Within optB86b-vdW, As_Te in H1 K1 Rb2 Te1 [P4/mmm] (1/8 substitution) is found to have a net spin moment of the cell of 1 μB.
Within MS0, Co_Sn in cubic BaSnO3 (1/8 substitution) is found to have a net spin moment of the cell of 1 μB and a largest spin moment on one atom of 0.330 μB.
Within DFT (PBEsol), Zn_Ga (site 2 of 2) in Ga2 In2 P3 Sb1 [P1] (1/8 substitution) (remark: doubtful) is found to have a net spin moment of the cell of 0.371 μB and a largest spin moment on one atom of 0.039 μB.
Mn_Ga in chalcopyrite CuGaTe2 (1/10 substitution) was studied in DFT (PBEsol) (remark: doubtful: the moment doesn't fit the electron count, so bands are partly filled on this k-mesh), where its net spin moment of the cell equals 4.212 μB and its largest spin moment on one atom equals 3.997 μB.
Within DD-RSH-CAM, Al_Zn in Cd2 Mg3 S6 Zn1 [P3m1] (1/4 substitution) (remark: doubtful) is found to have a net spin moment of the cell of 0.000 μB and a largest spin moment on one atom of 0.000 μB.
Within DFT (r2SCAN), a neutral Si vacancy in CaSiF6 [Fm-3m] (32-atom cell) is found to have a net spin moment of the cell of 4 μB and a largest spin moment on one atom of 0.667 μB.
Within hybrid DFT (HSE06), a neutral Cd vacancy (site 3 of 5) in Cd5Zn3S7Se [P3m1] (48-atom cell) (remark: doubtful) is found to have a net spin moment of the cell of 0.000 μB and a largest spin moment on one atom of 0.133 μB.
Within optB86b-vdW, Ba_Y in YAP (YAlO3) (1/8 substitution) is found to have a net spin moment of the cell of 0.973 μB and a largest spin moment on one atom of 0.145 μB.